Formula  Symmetry  Case  Theory  Calculated smallest direct gap [eV]
ordered Sn0.75Si0.25O2  C2/m, No. 12  +0.5% biaxial strain in the (001) plane  PBEsol  1.206
Al4Te2SeS  P3m1, No. 156  +1.6% biaxial strain in the (0001) plane  GW (G₀W₀@PBEsol)  1.654